a shorted capacitor of polar (Pca21) Hf0.5Zr0.5O2 (001) between Mo(110) electrodes, 8 cation planes thick, ordered alloy, bcc Mo strained to fit the film, single domain, polarization counted from cubic fluorite, with Si in place of all the outermost cations at its top interface, polarized away from the top interface by r2SCAN+rVV10 (remark: not checked against measurements) → zero-field out-of-plane polarisation of the structure at the film centre, referenced to the cubic fluorite phase 52.2 μC/cm², electric displacement D at the film center 52.2 μC/cm², mid-film ε_⊥ (vs. bulk clamped to the film's in-plane lattice) 0.0 %, bulk ⟨Δz⟩ (mean out-of-plane polar cation–anion offset) 0.29 Å
short-circuited Ru(0001)/Hf0.5Zr0.5O2(111)/Ru(0001) capacitor with a polar Pca2_1 film, 6 cation planes thick, ordered alloy, hcp Ru strained to fit the film, abrupt single-domain model, polarization counted from cubic fluorite, with 1 O removed for each outermost cation at its top interface, polarized away from the top interface by r2SCAN+rVV10 (remark: not checked against measurements) → zero-field out-of-plane polarisation of the structure at the film centre, referenced to the cubic fluorite phase 37.5 μC/cm², electric displacement D at the film center 38.9 μC/cm², mid-film ε_⊥ (vs. bulk clamped to the film's in-plane lattice) -0.1 %, bulk ⟨Δz⟩ (mean out-of-plane polar cation–anion offset) 0.17 Å
MFM capacitor at 0 V (ferroelectric: tetragonal P4mm PbTiO3 (001), both electrodes: Pt (001)), 17 cation-containing layers, TiO2 facing the electrodes, film at -3% equibiaxial strain, face-centred cubic Pt strained into registry with it, atomically abrupt, monodomain by r2SCAN+rVV10 (remark: not checked against measurements) → zero-field P_⊥ of the film-center structure 119.5 μC/cm², electric displacement D at the film center 119.8 μC/cm², mid-film ε_⊥ (vs. bulk clamped to the film's in-plane lattice) 0.5 %, bulk ⟨Δz⟩ (mean out-of-plane polar cation–anion offset) 0.60 Å
a shorted capacitor of polar (Pca21) HfO2 (001) between Si-ended MoSi2(001) electrodes, 8 cation planes thick, tetragonal MoSi2 strained to fit the film, abrupt single-domain model, polarization counted from cubic fluorite by r2SCAN+rVV10 (remark: not checked against measurements) → zero-field out-of-plane polarisation of the structure at the film centre, referenced to the cubic fluorite phase 62.7 μC/cm², electric displacement D at the film center 64.5 μC/cm², mid-film ε_⊥ (vs. bulk clamped to the film's in-plane lattice) -0.4 %, bulk ⟨Δz⟩ (mean out-of-plane polar cation–anion offset) 0.29 Å
orthorhombic (Pca2_1) Hf0.5Zr0.5O2(001) ferroelectric capacitor with Ti-terminated TiN(111) electrodes at zero bias, 8 cation layers thick, ordered alloy, rock-salt TiN strained to match the film, abrupt interfaces, single domain, polarization referenced to cubic fluorite, 1/6 extra O per outermost cation at the top interface, polarization pointing away from that interface by r2SCAN+rVV10 (remark: not checked against measurements; the film became distorted at an interface) → zero-field out-of-plane polarisation of the structure at the film centre, referenced to the cubic fluorite phase 50.4 μC/cm², electric displacement D at the film center 49.7 μC/cm², mid-film ε_⊥ (vs. bulk clamped to the film's in-plane lattice) 0.2 %, bulk ⟨Δz⟩ (mean out-of-plane polar cation–anion offset) 0.29 Å
shorted SrVO3(001)/PbZr0.5Ti0.5O3(001)/SrVO3(001) MFM stack (tetragonal P4mm ferroelectric, VO2 electrode termination), 17 cation planes thick, ending in PbO, ordered alloy, cubic perovskite SrVO3 strained to fit the film, abrupt single-domain model by r2SCAN+rVV10 (remark: not checked against measurements; a band edge is near the Fermi level in r2SCAN+rVV10, so carriers may spill into the film) → zero-field P_⊥ of the film-center structure 75.6 μC/cm²
Hf0.5Zr0.5O2(001) thin-film capacitor (polar Pca21 phase, LaO-terminated LaNiO3(001) electrodes, short-circuited), 8 cation planes thick, ordered alloy, cubic perovskite LaNiO3 strained to fit the film, abrupt single-domain model, polarization counted from cubic fluorite by r2SCAN+rVV10 (remark: not checked against measurements; the electrode is strained by up to 6.2%; an electrode reconstructed) → zero-field out-of-plane polarisation of the structure at the film centre, referenced to the cubic fluorite phase 52.4 μC/cm², electric displacement D at the film center 51.5 μC/cm², mid-film ε_⊥ (vs. bulk clamped to the film's in-plane lattice) 0.1 %
short-circuited Pd(111)/ZrO2(001)/Pd(111) capacitor with a polar Pca2_1 film, single-domain film of 8 cation layers, sharp interfaces, fcc Pd electrodes strained to the film lattice, P relative to cubic fluorite by r2SCAN+rVV10 (remark: not checked against measurements; the electrode is strained by up to 5.9%) → zero-field out-of-plane polarisation of the structure at the film centre, referenced to the cubic fluorite phase 60.9 μC/cm², electric displacement D at the film center 61.8 μC/cm², mid-film ε_⊥ (vs. bulk clamped to the film's in-plane lattice) -0.4 %
short-circuited HfN(111)/wz-GaN(0001)/HfN(111) heterostructure with each electrode terminated by its N plane, single-domain film of 8 cation layers, sharp interfaces, rocksalt HfN electrodes strained to the film lattice by r2SCAN+rVV10 (remark: not checked against measurements; an electrode reconstructed; a band edge is near the Fermi level in r2SCAN+rVV10, so carriers may spill into the film) → out-of-plane polarization P_z of the film's central structure, evaluated at zero field with the nonpolar layered hexagonal phase as the reference 134.8 μC/cm²
short-circuited Ag(111)/HfO2(001)/Ag(111) capacitor with a polar Pca2_1 film, single-domain film of 8 cation layers, sharp interfaces, fcc Ag electrodes strained to the film lattice, P relative to cubic fluorite by r2SCAN+rVV10 (remark: not checked against measurements) → zero-field out-of-plane polarisation of the structure at the film centre, referenced to the cubic fluorite phase 54.2 μC/cm², electric displacement D at the film center 53.3 μC/cm², mid-film ε_⊥ (vs. bulk clamped to the film's in-plane lattice) -0.1 %, bulk ⟨Δz⟩ (mean out-of-plane polar cation–anion offset) 0.29 Å
wurtzite-phase Al0.75Sc0.25N(0001) layer between two molybdenum (110) contacts held at the same potential, thickness 8 cation layers, zigzag-chain ordering of the minority cation, bcc-Mo strained to the film's in-plane lattice, single domain, abrupt interfaces by r2SCAN+rVV10 (remark: not checked against measurements; the electrode is strained by up to 6.3%) → out-of-plane polarization P_z of the film's central structure, evaluated at zero field with the nonpolar layered hexagonal phase as the reference 120.3 μC/cm², electric displacement D at the film center 122.5 μC/cm², mid-film ε_⊥ (vs. bulk clamped to the film's in-plane lattice) 0.3 %
shorted capacitor of (0001)-oriented wurtzite-type AlN with (001)-oriented, SrO-terminated SrMoO3 electrodes, 8 cation planes thick, cubic perovskite SrMoO3 strained to fit the film, single domain by r2SCAN+rVV10 (remark: not checked against measurements; an electrode reconstructed; an interface reacted) → out-of-plane polarization P_z of the film's central structure, evaluated at zero field with the nonpolar layered hexagonal phase as the reference 123.4 μC/cm², mid-film ε_⊥ (vs. bulk clamped to the film's in-plane lattice) -1.0 %
shorted SrRuO3(001)/KNbO3(001)/SrRuO3(001) MFM stack (tetragonal P4mm ferroelectric, RuO2 electrode termination), film: 17 cation layers, termination: KO, electrodes: SrRuO3 (cubic perovskite) strained to the film, model: abrupt single-domain by r2SCAN+rVV10 (remark: not checked against measurements) → zero-field P_⊥ of the film-center structure 26.5 μC/cm², mid-film ε_⊥ (vs. bulk clamped to the film's in-plane lattice) -0.9 %, bulk ⟨Δz⟩ (mean out-of-plane polar cation–anion offset) 0.14 Å
short-circuited Au(111)/HfO2(001)/Au(111) capacitor with a polar Pca2_1 film, single-domain film of 8 cation layers, sharp interfaces, fcc Au electrodes strained to the film lattice, P relative to cubic fluorite by r2SCAN+rVV10 (remark: not checked against measurements; an electrode reconstructed) → zero-field out-of-plane polarisation of the structure at the film centre, referenced to the cubic fluorite phase 56.1 μC/cm², electric displacement D at the film center 56.2 μC/cm², mid-film ε_⊥ (vs. bulk clamped to the film's in-plane lattice) -0.4 %
ZrO2(001) thin-film capacitor (polar Pca21 phase, LaO-terminated LaNiO3(001) electrodes, short-circuited), 8 cation planes thick, cubic perovskite LaNiO3 strained to fit the film, abrupt single-domain model, polarization counted from cubic fluorite by r2SCAN+rVV10 (remark: not checked against measurements; the electrode is strained by up to 5.7%; an electrode reconstructed) → zero-field out-of-plane polarisation of the structure at the film centre, referenced to the cubic fluorite phase 51.4 μC/cm², electric displacement D at the film center 50.6 μC/cm², mid-film ε_⊥ (vs. bulk clamped to the film's in-plane lattice) 0.1 %
a shorted capacitor of wurtzite Al0.67Sc0.33N (0001) between Ti-ended TiN(111) electrodes, 8 cation planes thick, ordered alloy with zigzag chains of the rarer cation, at +2% biaxial strain, rock-salt TiN strained to fit the film, abrupt single-domain model by r2SCAN+rVV10 (remark: not checked against measurements) → out-of-plane polarization P_z of the film's central structure, evaluated at zero field with the nonpolar layered hexagonal phase as the reference 99.9 μC/cm², electric displacement D at the film center 103.0 μC/cm², mid-film ε_⊥ (vs. bulk clamped to the film's in-plane lattice) 1.1 %, bulk ⟨Δz⟩ (mean out-of-plane polar cation–anion offset) 0.43 Å
shorted SrRuO3(001)/PbTiO3(001)/SrRuO3(001) MFM stack (tetragonal P4mm ferroelectric, RuO2 electrode termination), film: 13 cation layers, termination: PbO, electrodes: SrRuO3 (cubic perovskite) strained to the film, model: abrupt single-domain by r2SCAN+rVV10 (remark: not checked against measurements; a band edge is near the Fermi level in r2SCAN+rVV10, so carriers may spill into the film) → zero-field P_⊥ of the film-center structure 58.7 μC/cm², electric displacement D at the film center 56.1 μC/cm²
a shorted capacitor of polar (Pca21) Hf0.5Zr0.5O2 (001) between W(110) electrodes, 8 cation planes thick, ordered alloy, bcc W strained to fit the film, abrupt single-domain model, polarization counted from cubic fluorite, with 1/2 F added for each outermost cation at its top interface, polarized toward the top interface by r2SCAN+rVV10 (remark: not checked against measurements) → zero-field out-of-plane polarisation of the structure at the film centre, referenced to the cubic fluorite phase 60.1 μC/cm², electric displacement D at the film center 60.8 μC/cm², mid-film ε_⊥ (vs. bulk clamped to the film's in-plane lattice) -0.4 %, bulk ⟨Δz⟩ (mean out-of-plane polar cation–anion offset) 0.29 Å
orthorhombic (Pca2_1) ZrO2(001) ferroelectric capacitor with Mo-terminated MoN(0001) electrodes at zero bias, single-domain film of 8 cation layers, sharp interfaces, MoN (NiAs structure) strained to the film lattice, P relative to cubic fluorite by r2SCAN+rVV10 (remark: not checked against measurements; the electrode is strained by up to 7.6%) → zero-field out-of-plane polarisation of the structure at the film centre, referenced to the cubic fluorite phase 63.6 μC/cm², electric displacement D at the film center 65.5 μC/cm², mid-film ε_⊥ (vs. bulk clamped to the film's in-plane lattice) -0.4 %
a shorted capacitor of polar (Pca21) Hf0.5Zr0.5O2 (111) between Co(0001) electrodes, 6 cation planes thick, ordered alloy, hcp Co strained to fit the film, abrupt single-domain model, polarization counted from cubic fluorite by r2SCAN+rVV10 (remark: not checked against measurements) → zero-field out-of-plane polarisation of the structure at the film centre, referenced to the cubic fluorite phase 31.5 μC/cm², electric displacement D at the film center 31.5 μC/cm², mid-film ε_⊥ (vs. bulk clamped to the film's in-plane lattice) 0.0 %, bulk ⟨Δz⟩ (mean out-of-plane polar cation–anion offset) 0.17 Å
MFM capacitor of tetragonal (P4mm) PbTiO3 (001) with its Rh-terminated RhAl(001) top and bottom electrodes shorted, 16 cation planes thick, ending in TiO2 below and PbO above, CsCl-type RhAl strained to fit the film, abrupt single-domain model, polarized toward the top interface by r2SCAN+rVV10 (remark: not checked against measurements; the electrode is strained by up to 7.8%) → zero-field P_⊥ of the film-center structure 87.9 μC/cm², electric displacement D at the film center 87.4 μC/cm², mid-film ε_⊥ (vs. bulk clamped to the film's in-plane lattice) -0.5 %
a shorted capacitor of tetragonal (P4mm) PbTiO3 (001) between TiN(001) electrodes, 16 cation planes thick, ending in TiO2 below and PbO above, rock-salt TiN strained to fit the film, abrupt single-domain model, polarized away from the top interface by r2SCAN+rVV10 (remark: not checked against measurements; the electrode is strained by up to 8.1%; carriers spilled into the film in r2SCAN+rVV10, so barriers and fields reflect a pinned band edge, not the interface) → zero-field P_⊥ of the film-center structure 84.4 μC/cm²
a shorted capacitor of polar (Pca21) Hf0.5Zr0.5O2 (001) between Ti-ended TiC(111) electrodes, 8 cation planes thick, ordered alloy, rock-salt TiC strained to fit the film, abrupt single-domain model, polarization counted from cubic fluorite by r2SCAN+rVV10 (remark: not checked against measurements; the film became distorted at an interface) → zero-field out-of-plane polarisation of the structure at the film centre, referenced to the cubic fluorite phase 50.2 μC/cm², electric displacement D at the film center 49.5 μC/cm², mid-film ε_⊥ (vs. bulk clamped to the film's in-plane lattice) 0.2 %, bulk ⟨Δz⟩ (mean out-of-plane polar cation–anion offset) 0.29 Å
short-circuited TiN(111)/wz-AlN(0001)/TiN(111) heterostructure with each electrode terminated by its Ti plane, single-domain film of 6 cation layers, sharp interfaces, rocksalt TiN electrodes strained to the film lattice by r2SCAN+rVV10 (remark: not checked against measurements; the film is so thin that its interfaces distort its middle) → out-of-plane polarization P_z of the film's central structure, evaluated at zero field with the nonpolar layered hexagonal phase as the reference 136.3 μC/cm², mid-film ε_⊥ (vs. bulk clamped to the film's in-plane lattice) 0.1 %
orthorhombic (Pca2_1) Hf0.5Zr0.5O2(001) ferroelectric capacitor with N-terminated NbN(111) electrodes at zero bias, cation-ordered monodomain film of 8 cation layers, rocksalt NbN electrodes strained to the film lattice, sharp interfaces, P relative to cubic fluorite by r2SCAN+rVV10 (remark: not checked against measurements; an electrode reconstructed) → zero-field out-of-plane polarisation of the structure at the film centre, referenced to the cubic fluorite phase 71.1 μC/cm², electric displacement D at the film center 74.9 μC/cm², mid-film ε_⊥ (vs. bulk clamped to the film's in-plane lattice) -0.9 %
orthorhombic (Pca2_1) HfO2(001) ferroelectric capacitor with O-terminated RuO2(100) electrodes at zero bias, 8 cation planes thick, rutile RuO2 strained to fit the film, abrupt single-domain model, polarization counted from cubic fluorite by r2SCAN+rVV10 (remark: not checked against measurements; an electrode reconstructed) → zero-field out-of-plane polarisation of the structure at the film centre, referenced to the cubic fluorite phase 38.6 μC/cm², mid-film ε_⊥ (vs. bulk clamped to the film's in-plane lattice) 0.4 %
short-circuited IrO2(101)/wz-GaN(0001)/IrO2(101) heterostructure with each electrode terminated by its O plane, 8-cation-layer single-domain film, rutile-type IrO2 coherently strained to it by r2SCAN+rVV10 (remark: not checked against measurements; the electrode is strained by up to 5.6%; an interface reacted) → out-of-plane polarization P_z of the film's central structure, evaluated at zero field with the nonpolar layered hexagonal phase as the reference 135.2 μC/cm², electric displacement D at the film center 137.1 μC/cm², mid-film ε_⊥ (vs. bulk clamped to the film's in-plane lattice) -0.2 %
orthorhombic (Pca2_1) Hf0.5Zr0.5O2(001) ferroelectric capacitor with O-terminated IrO2(100) electrodes at zero bias, 8 cation planes thick, ordered alloy, rutile IrO2 strained to fit the film, abrupt single-domain model, polarization counted from cubic fluorite by r2SCAN+rVV10 (remark: not checked against measurements; the film became distorted at an interface) → zero-field out-of-plane polarisation of the structure at the film centre, referenced to the cubic fluorite phase 31.7 μC/cm², electric displacement D at the film center 27.1 μC/cm², mid-film ε_⊥ (vs. bulk clamped to the film's in-plane lattice) 0.6 %, bulk ⟨Δz⟩ (mean out-of-plane polar cation–anion offset) 0.29 Å